Calculated properties

Pt7Ga2Sn [I4/mmm], (100) surface, 8.1 Å film; LDA (VWN) (remark: doubtful: it includes the strain energy of another functional's geometry); surface energy γ 1.93 J m⁻²